DFT results

Compound; Symmetry; Case; Functional; Remark; Result
Sn6AsTe3S2; C2/m; -; hybrid DFT (HSE06); doubtful: it includes the strain energy of another functional's geometry; ΔHf -0.22 eV/atom
La4In3GaO12; P-1; -; TM; doubtful: it includes the strain energy of another functional's geometry; excess enthalpy over a mechanical mixture of Pnma LaInO3 and Pnma LaGaO3 16.66 meV per atom
Ag2CdSiS2Se2; Fmm2; -; hybrid DFT (HSE06); -; computed band gap 1.57 eV
double perovskite Sr2AlNbO6; -; Mo incorporated on the Nb sublattice (Mo_Nb), 1 in 4; DFT (PBEsol); -; "net magnetic moment of the simulation cell (spin only) 1 Bohr magnetons; largest local magnetic moment (spin contribution) 0.531 Bohr magnetons"
CrB-type ScSi; Cmcm; Ir substituting for Si, 1 in 14; PET-OMat-S (machine-learned potential); -; substitution energy 0.10 eV
Ca4GeSe5; I4; -; optB88-vdW; doubtful: it includes the strain energy of another functional's geometry; ΔHf -1.88 eV/atom
Ba2PtAuAl4; Amm2; -; r²SCAN+SOC; doubtful: it includes the strain energy of another functional's geometry; ΔHf -0.73 eV/atom
Ga6P5Sb; P3m1; -; PBEsol+D3(BJ); -; computed occupied-unoccupied gap 0.000 eV
(110) Ti2MoCu surface; Fm-3m; 6.5 Å film; PET-OMAD-S (machine-learned potential); -; γ_surf 2.18 J/m^2
Hf5NbRu6; Immm; -; DFT (r2SCAN); -; ΔHf -0.76 eV/atom
PtTa2S6; C2/m; freestanding sheet, 1 layer; HSE06+D3(BJ); -; density of states within about 0.2 eV of the Fermi energy 0.071 states/eV per atom
In4AlN5; I-4m2; -; DFT (PBEsol); -; volume 14.3 Å³/atom